Simulation summary

Formula; Case; Theory; Remark; O K-edge NEXAFS onset shift referenced to the same atom without the defect [eV]; O K-edge absorption centroid shift relative to the same atom without the defect [eV]
amorphous InGaZnO4 of low density (4.75 g/cm³); "O atom (neighbours Ga at 1.79 Å (which has 4 O), In at 2.09 Å (5 O), In at 2.21 Å (4 O); 2.82 Å from the defect) at an O vacancy (charge 0; the missing O was bonded to 1 In, 1 Ga and 1 Zn; nearest metals In at 1.5 Å, Zn at 1.7 Å, Ga at 2.7 Å, Zn at 2.9 Å and Zn at 3.5 Å)"; LAK with a full core hole on r2SCAN geometries; "such values missed their lab check; a learned potential made the glass; includes a lasting rearrangement of the glass"; -0.44; -0.04